Simulation summary

Ta2N in P-3m1, (01-13) surface; r2SCAN meta-GGA; WF 3.97 eV